[r2SCAN molecular dynamics] single WSe2 sheet, recoil ejection of Se from the surface, cell 1.51 nm², 0 K, highest Se in the slab (3 Se-W bonds to the surface) recoiling with 7.022 eV at 50° from the outward normal, azimuth random and open, single trajectory: rise of the Se (at 271.16 fs) = 3.54 Å